compound	space group	case	theory	calculated VBM–CBM gap [eV]	measured
Fr4SeS5	Cm	-	DD-RSH-CAM	3.33	-
KLiCdTe2	P3m1	-	LDA	0.69	-
wurtzite MgS	P63mc	started as wurtzite	LDA	3.35	-
InGaPAs	P3m1	-	r2SCAN-L	0.28	-
Y2Sc2InN5	Immm	-	HLE16	1.06	-
SiSO	I212121	-	B1WC	4.70	-
V4GaSn	P4/mmm	-	vdW-DF-cx	0.00	-
Be2SSe	P-4m2	-	GW (G0W0@HSE06)	4.16	-
TiNiSi4	R-3m	[11-20] axis strained uniaxially by -1.5%	HSE06	0.00	-
ZrPt3S8	P-3m1	-	HSE03	0.61	-
Sc2SeP	R-3m	-	HSE06	0.00	-
MnGaGe	P4/nmm	uniaxial strain ∥ [100]: -2.4%, transverse dimensions constant	r²SCAN	0.00	-
NaY2AgSe4	P2/m	under 2 GPa pressure	DD-r2SCANH	2.76	-
Zn2TiO4	Pbam	on the lattice of Zn2HfO4	vdW-DF-cx+U	2.74	unstrained Zn2TiO4 (cubic inverse spinel, Fd-3m): optical gap = 3.44 eV (direct Tauc plot, phase assigned within multiphase powder, diffuse reflectance Tauc plot)
PbSe2	I4/mcm	-	sX-LDA	0.00	-
KSrHgP	F-43m	-	LDA	0.82	-